HfZrMoRh [P4mm] was studied in N12-SX, where its average DOS within approximately ±0.2 eV of the Fermi level equals 0.524 states/eV per atom and its average vF equals 5.342 10⁵ m/s.